DFT results

Crystal & Space group & Method & Energy separation between the two highest valence bands [eV] \\
\hline
Rb2Y2Se3S & P3m1 & r²SCAN+rVV10 & 0.00 \\
CsK$_4$Br$_5$ & Immm, #71 & r²SCAN+rVV10 & 0.00 \\
Li$_2$YBiS$_4$ & P2/m, #10 & r²SCAN & 0.93 \\
Na5ClF4 & C2/m & r²SCAN & 1.06 \\
Na2CdSnS4 & I-4 & r²SCAN+rVV10 & 0.31 \\
Fr$_2$SiCl$_6$ & Fm-3m, #225 & r²SCAN+rVV10 & 0.00 \\
BeInAlS$_4$ & I-4, #82 & r²SCAN & 0.00 \\
PbSe & P6$_3$/mmc, #194 & r²SCAN+rVV10 & 0.00 \\